Crystal & Symmetry & Method & Result \\
\hline
TiP$_4$ (110) surface & C2/c & learned potential, on a structure that it relaxed and DFT didn't & adsorption energy of atomic hydrogen with the structure optimized and evaluated by a machine-learning potential -0.24 eV; OH adsorption energy from relaxation with a machine-learned potential -0.06 eV; MLP-predicted E$_{ad}$ of H minus that of OH on the MLP-relaxed structure -0.18 eV \\
ZnRhSb & Pnma & DFT-PBEsol & D$_{calc}$ 8.72 g/cm^3; D(E$_F$) 0.63 per eV per atom \\
CsK2BN2 & I4/mmm & r²SCAN+rVV10 & ΔH$_f$ -0.61 eV atom⁻¹ \\
Cs$_2$Mg$_2$S$_3$O$_{12}$ & P2$_1$3 & DD-r²SCANH with spin-orbit coupling & calculated band gap 10.52 eV \\
TaP (112) surface & I4$_1$md & r²SCAN+rVV10 & surface formation energy 2.68 J/m^2 \\
CsCl-type AlOs (110) surface & - & DFT-PBE & surface formation energy 2.41 J/m^2 \\
Ag2Si2O5 & Ccc2 & DFT-r2SCAN & mean atomic volume 14.5 A^3/atom \\
Cu$_2$ThGe$_2$ & I4/mmm & DFT-r2SCAN & ΔH$_f$ -0.52 eV atom⁻¹ \\